Calculated properties

At the transition-state theory on optB88-vdW//r²SCAN+rVV10 level, Mo(CO)6 adsorbed on a full inhibitor layer of butyl(dimethylamino)dimethylsilane (bound by SiMe2(nBu)(NMe2) + H* → SiC6H15* + C2H7N; 2.1 per nm²) on amorphous SiO2 with 4.1 OH per nm² (1.45 nm² cell) (remark: not checked against measurements; one patch of a glass that a learned potential made; the slab has a lower form; with estimated vibrations) shows a base-10 logarithm of the rate constant for desorption of the intact molecule in s⁻¹ at 150 °C of 10.5, a base-10 logarithm of the rate constant for desorption of the intact molecule in s⁻¹ at 250 °C of 11.6 and a base-10 logarithm of the rate constant for desorption of the intact molecule in s⁻¹ at 350 °C of 12.4.